Simulation summary

VC (P6$_3$/mmc, no. 194), started as NiAs type; PBEsol+DMFT; max. long-lived d moment (PM state) 0.226 Bohr magnetons; max. instantaneous d moment 1.723 Bohr magnetons; quasiparticle mass enhancement 1/Z 1.259
Ti$_3$C$_2$Si MAX phase, +3% biaxial strain in the (10-10) plane, other dimensions held; HSE06; electronic DOS in a window of about ±0.4 eV centered on the Fermi energy 0.263 states/eV per atom; energy relative to the unstrained structure 31.19 meV/atom; average in-plane normal stress (+ tensile, − compressive) 13.15 GPa
MnGaSbS (R3m); PBEsol (remark: not the ground state); formation energy -0.16 eV per atom
ordered Sn$_{0.5}$Ge$_{0.5}$Se (C2/m, no. 12), +2% uniaxial strain along [0001]; PBEsol; energy relative to the unstrained structure 1.956 meV/atom; uniaxial tensile stress (negative in compression) 1.356 GPa
TiZr$_4$LiGe$_4$ (P4/m, no. 83); r2SCAN; bulk modulus 120 GPa
face-centered cubic Ar, at 4.5 GPa; PET-OMat-S+D3(BJ) (machine-learned potential); V/N 29.4 Å3/atom
n-butane (C$_4$H$_{10}$), at 2 GPa; rVV10 (remark: doubtful); m$_e$* 1.74 m_0
MnCo2Al (P4/mmm); PBEsol+SOC (remark: doubtful: it includes the strain energy of another functional's geometry); energy per atom referenced to the Fm$\bar{3}$m atomic arrangement 30.93 meV/atom
Ga3Al5PAs7 (Pm), -0.8% uniaxial strain along [001]; r2SCAN; m$_e$* 0.17 m_0
U2PN2 (I4/mmm); LDA (remark: doubtful; without LO-TO splitting); highest Γ-point phonon frequency 587 cm-1
A15 AuZr$_3$, +3% biaxial strain in the (111) plane; r2SCAN; electronic DOS in a window of about ±0.2 eV centered on the Fermi energy 0.918 states/eV per atom; average in-plane normal stress (+ tensile, − compressive) 4.207 GPa
Pt$_6$Co$_5$ (Immm, no. 71); LDA (VWN); electronic DOS in a window of about ±0.4 eV centered on the Fermi energy 1.323 states/eV per atom; spin polarization near E$_F$ -43.76 %; maximum local spin moment 1.913 Bohr magnetons